Computed values

[DFT-r2SCAN] TiTa₂S₄ in C2/m, No. 12 (remark: metallic, and in good metals electrons carry most of the heat): Pugh's ratio B/G = 1.73, longitudinal sound velocity vL = 5.18 km s⁻¹, shear sound velocity = 2.96 km s⁻¹, vm = 3.29 km s⁻¹, T_Debye = 377 K, lower limit of lattice thermal conductivity = 0.92 W/mK
[DFT-r2SCAN] Sc3TiNi4 in P4/mmm (remark: metallic, and in good metals electrons carry most of the heat): Pugh's ratio B/G = 2.49, longitudinal sound velocity vL = 5.82 km s⁻¹, shear sound velocity = 2.98 km s⁻¹, vm = 3.34 km s⁻¹, T_Debye = 403 K, lower limit of lattice thermal conductivity = 1.1 W/mK
[DFT-r2SCAN] HgZn₂O₃ in Fdd2, No. 43: Pugh's ratio B/G = 5.20, longitudinal sound velocity vL = 4.51 km s⁻¹, shear sound velocity = 1.76 km s⁻¹, vm = 2.00 km s⁻¹, T_Debye = 250 K, lower limit of lattice thermal conductivity = 0.79 W/mK
[r2SCAN+rVV10] C10H24BrN2NaO5 in C2: Pugh's ratio B/G = 2.87, longitudinal sound velocity vL = 4.18 km s⁻¹, shear sound velocity = 2.04 km s⁻¹, vm = 2.29 km s⁻¹, T_Debye = 335 K, lower limit of lattice thermal conductivity = 1.1 W/mK
[DFT-r2SCAN] Ca4Pd in I41/amd (remark: metallic, and in good metals electrons carry most of the heat): Pugh's ratio B/G = 1.86, longitudinal sound velocity vL = 4.16 km s⁻¹, shear sound velocity = 2.33 km s⁻¹, vm = 2.60 km s⁻¹, T_Debye = 235 K, lower limit of lattice thermal conductivity = 0.46 W/mK
[r2SCAN+rVV10] AuAlSe₂ in P4₂/m, No. 84: Pugh's ratio B/G = 2.11, longitudinal sound velocity vL = 2.30 km s⁻¹, shear sound velocity = 1.24 km s⁻¹, vm = 1.38 km s⁻¹, T_Debye = 136 K, lower limit of lattice thermal conductivity = 0.29 W/mK
[DFT-r2SCAN] dysprosium oxide in R3̄c, No. 167: Pugh's ratio B/G = 2.28, longitudinal sound velocity vL = 5.34 km s⁻¹, shear sound velocity = 2.81 km s⁻¹, vm = 3.14 km s⁻¹, T_Debye = 384 K, lower limit of lattice thermal conductivity = 1.0 W/mK; vs experimental value: Dy2O3 (Mn2O3 type, Ia-3): longitudinal speed of sound 5.382 km/s (polycrystal, 298 K, resonance), transverse speed of sound 2.809 km/s (polycrystal, 298 K, resonance), Debye temperature 377.9 K (polycrystal, 298 K, from elastic constants)
[DFT-r2SCAN] Ca₃Y₂Mg₄ in P3̄m1, No. 164 (remark: metallic, and in good metals electrons carry most of the heat): Pugh's ratio B/G = 1.75, longitudinal sound velocity vL = 4.84 km s⁻¹, shear sound velocity = 2.76 km s⁻¹, vm = 3.07 km s⁻¹, T_Debye = 292 K, lower limit of lattice thermal conductivity = 0.59 W/mK
[DFT-r2SCAN] Ca4Ga3Sn in Pmm2 (remark: metallic, and in good metals electrons carry most of the heat): Pugh's ratio B/G = 1.45, longitudinal sound velocity vL = 4.63 km s⁻¹, shear sound velocity = 2.78 km s⁻¹, vm = 3.07 km s⁻¹, T_Debye = 303 K, lower limit of lattice thermal conductivity = 0.62 W/mK
[r2SCAN+U] KV₆O₁₁ in P2₁, No. 4: Pugh's ratio B/G = 2.46, longitudinal sound velocity vL = 7.80 km s⁻¹, shear sound velocity = 4.01 km s⁻¹, vm = 4.49 km s⁻¹, T_Debye = 608 K, lower limit of lattice thermal conductivity = 1.8 W/mK
[DFT-r2SCAN] La3Cu2Zn3 in Cmcm (remark: metallic, and in good metals electrons carry most of the heat): Pugh's ratio B/G = 3.22, longitudinal sound velocity vL = 3.27 km s⁻¹, shear sound velocity = 1.53 km s⁻¹, vm = 1.73 km s⁻¹, T_Debye = 183 K, lower limit of lattice thermal conductivity = 0.45 W/mK
[DFT-r2SCAN] BaMgRu₂Ge₂ in P4mm, No. 99 (remark: metallic, and in good metals electrons carry most of the heat): Pugh's ratio B/G = 1.74, longitudinal sound velocity vL = 3.99 km s⁻¹, shear sound velocity = 2.28 km s⁻¹, vm = 2.53 km s⁻¹, T_Debye = 269 K, lower limit of lattice thermal conductivity = 0.61 W/mK
[DFT-r2SCAN] Ti4In5Al2 in P2/m (remark: metallic, and in good metals electrons carry most of the heat): Pugh's ratio B/G = 1.49, longitudinal sound velocity vL = 5.15 km s⁻¹, shear sound velocity = 3.07 km s⁻¹, vm = 3.40 km s⁻¹, T_Debye = 378 K, lower limit of lattice thermal conductivity = 0.88 W/mK
[DFT-r2SCAN] TmSnGe in Cmcm, No. 63 (remark: metallic, and in good metals electrons carry most of the heat): Pugh's ratio B/G = 1.60, longitudinal sound velocity vL = 3.95 km s⁻¹, shear sound velocity = 2.31 km s⁻¹, vm = 2.56 km s⁻¹, T_Debye = 269 K, lower limit of lattice thermal conductivity = 0.59 W/mK
[DFT-r2SCAN] Y₇Ni₃ in P6₃mc, No. 186 (remark: metallic, and in good metals electrons carry most of the heat): Pugh's ratio B/G = 3.31, longitudinal sound velocity vL = 3.84 km s⁻¹, shear sound velocity = 1.78 km s⁻¹, vm = 2.01 km s⁻¹, T_Debye = 203 K, lower limit of lattice thermal conductivity = 0.48 W/mK
[DFT-r2SCAN] Ba₁₃Nb₁₄O₄₂ in P1̄, No. 2 (remark: metallic, and in good metals electrons carry most of the heat): Pugh's ratio B/G = 1.82, longitudinal sound velocity vL = 7.04 km s⁻¹, shear sound velocity = 3.96 km s⁻¹, vm = 4.41 km s⁻¹, T_Debye = 546 K, lower limit of lattice thermal conductivity = 1.4 W/mK